Calculated properties

| Formula | Symmetry | Method | Shear elastic modulus [GPa] | E [GPa] |
|---|---|---|---|---|
| Be$_2$Si$_2$As$_3$P | C2, #5 | r²SCAN+rVV10 | 67 | 161 |
| Al$_4$SnSb$_2$Te | I$\bar{4}$2m, #121 | r²SCAN+rVV10 | 29 | 74 |
| Hf$_2$TiN$_3$ (hafnium titanium nitride) | I4/mmm, #139 | r2SCAN | 170 | 422 |
| intermetallic LaPd$_7$Cu$_5$ | Imm2, #44 | r2SCAN | 51 | 137 |
| intermetallic Ni$_8$Rh$_3$ | C2/m, #12 | r2SCAN | 106 | 274 |
| intermetallic Ti$_3$VMo | P2$_1$/m, #11 | r2SCAN | 52 | 138 |
| intermetallic Mn$_3$Pd | P$\bar{4}$m2, #115 | r2SCAN | 47 | 123 |
| intermetallic MgNi$_2$Sn | Fm$\bar{3}$m, #225 | r²SCAN+rVV10 | 57 | 150 |